First-principles data

| Formula | Case | Functional | Remark | Result |
|---|---|---|---|---|
| polar orthorhombic (Pca21) HfO2 with Er on 6.25% of the cation sites and compensating vacancies on 1.56% of the O sites | stress-free, one quasi-random Hf30Er2O63 cell, lowest unconstrained path found for polarization reversal in 32 formula units | r2SCAN+rVV10 | 4f levels left out | volume per cation site (at the transition state) 33.18 Å³; calculated band gap (at the transition state) 3.76 eV |
| La-doped tetragonal (P42/nmc) HfO2 with La on 12.5% of cation sites and compensating vacancies on 3.12% of O sites | epitaxially strained to the (111) plane of the polar phase at 0% biaxial strain, in its own lowest-energy orientation, single Hf28La4O62 SQS | r2SCAN+rVV10 | the tetragonal cell is distorted, and is tetragonal only on average; nearer to cubic than to tetragonal | volume per cation site 34.27 Å³; mean in-plane stress (positive if tensile) -0.3 GPa |
| cation-codoped polar orthorhombic HfO2 containing Lu (12.5% of cation sites) and Ta (12.5% of cation sites) | relaxed lattice parameters and positions (zero stress), one Hf24Lu4Ta4O64 SQS, no configurational averaging | r2SCAN+rVV10 | - | volume per cation site 33.24 Å³; mean polar displacement of the anions from their fluorite sites 0.287 Å |
| wurtzite GaN doped with 50% Sc on the cation sites | (0001) growth plane, -3% biaxial strain, disorder represented by a single quasi-random Ga24Sc24N48 supercell | r2SCAN+rVV10 | - | volume per cation site 24.83 Å³; c/a ratio 1.623; mean internal parameter u 0.3805; mean in-plane stress (positive if tensile) -7.0 GPa |
| cation-codoped polar orthorhombic HfO2 containing La (3.12% of cation sites) and Ta (3.12% of cation sites) | σ = 0, Hf30LaTaO64 SQS (one configuration), lowest path found for P reversal of 32 f.u., no constraint on the path | r2SCAN+rVV10 | - | volume per cation site (at the transition state) 33.21 Å³; calculated band gap (at the transition state) 4.19 eV |
| polar orthorhombic (Pca21) Hf0.5Zr0.5O2 with C on 3.12% of the cation sites | stress-free, one quasi-random Zr16Hf15CO64 cell, uniform polarization reversal with oxygen crossing the cation planes, through Pbcm | r2SCAN+rVV10 | - | volume per cation site (at the transition state) 33.02 Å³; calculated band gap (at the transition state) 3.82 eV |
| polar orthorhombic (Pca21) Hf0.5Zr0.5O2 with Lu on 6.25% of the cation sites and compensating vacancies on 1.56% of the O sites | (001) growth plane, +2% biaxial strain, disorder represented by a single quasi-random Hf15Zr15Lu2O63 supercell | r2SCAN+rVV10 | - | volume per cation site 34.70 Å³; mean polar displacement of the anions from their fluorite sites 0.253 Å; mean in-plane stress (positive if tensile) 8.2 GPa |
| antipolar Pbca-ZrO2 with 6.25% of the host cations replaced by titanium | epitaxially strained to the (111) plane of the polar phase at -1% biaxial strain, in its own lowest-energy orientation, single Zr30Ti2O64 SQS | r2SCAN+rVV10 | - | volume per cation site 33.04 Å³; mean in-plane stress (positive if tensile) -2.6 GPa |
| polar orthorhombic (Pca2_1) Hf0.5Zr0.5O2, Gd on 6.25% of cation sites, Si on 3.12% of cation sites, compensating O vacancies on 1.56% of O sites | 0 GPa, one Zr15Hf14Gd2SiO63 quasirandom supercell, spatially uniform +P to −P switching, tetragonal pathway | r2SCAN+rVV10 | 4f levels left out | volume per cation site (at the transition state) 33.87 Å³; calculated band gap (at the transition state) 4.04 eV |
| polar orthorhombic (Pca21) ZrO2 with Gd on 6.25% of the cation sites and compensating vacancies on 1.56% of the O sites | (001) film, +1% biaxial strain, Zr30Gd2O63 SQS cell, homogeneous polarization switching with polar and spacer layers interchanged | r2SCAN+rVV10 | 4f levels left out | volume per cation site (at the transition state) 34.86 Å³; calculated band gap (at the transition state) 4.31 eV |
| rock salt AlN with Ca on 33.3% of the cation sites and V on 16.7% of the cation sites | stress-free, one quasi-random Al24Ca16V8N48 cell | r2SCAN+rVV10 | - | volume per cation site 21.85 Å³ |
| Ni-doped tetragonal (P42/nmc) HfO2 with Ni on 6.25% of cation sites and compensating vacancies on 3.12% of O sites | relaxed lattice parameters and positions (zero stress), one Hf30Ni2O62 SQS, no configurational averaging | r2SCAN+rVV10 | the tetragonal cell is distorted, and is tetragonal only on average | volume per cation site 32.77 Å³; net spin moment of the cell (from a start with parallel spins) 4 μB |
| antipolar orthorhombic (Pbca) Hf0.5Zr0.5O2 with Fe on 12.5% of the cation sites and compensating vacancies on 3.12% of the O sites | stress-free, one quasi-random Hf14Zr14Fe4O62 cell | r2SCAN+rVV10 | - | volume per cation site 32.80 Å³; net spin moment of the cell (from a start with parallel spins) 20 μB |
| polar orthorhombic (Pca21) HfO2 with In on 6.25% of the cation sites and compensating vacancies on 1.56% of the O sites | (001) growth plane, 0% biaxial strain, disorder represented by a single quasi-random Hf30In2O63 supercell | r2SCAN+rVV10 | - | volume per cation site 33.29 Å³; mean polar displacement of the anions from their fluorite sites 0.268 Å; mean in-plane stress (positive if tensile) 0.0 GPa |
| polar orthorhombic (Pca21) ZrO2 with Co on 9.38% of the cation sites and compensating vacancies on 4.69% of the O sites | relaxed lattice parameters and positions (zero stress), one Zr29Co3O61 SQS, no configurational averaging | r2SCAN+rVV10 | - | volume per cation site 33.76 Å³; mean polar displacement of the anions from their fluorite sites 0.246 Å; net spin moment of the cell (from a start with parallel spins) 9 μB |
| P42/nmc tetragonal Hf0.5Zr0.5O2 containing 12.5% gadolinium and 12.5% niobium on the metal sites | relaxed lattice parameters and positions (zero stress), one Hf12Zr12Gd4Nb4O64 SQS, no configurational averaging | r2SCAN+rVV10 | - | volume per cation site 34.01 Å³ |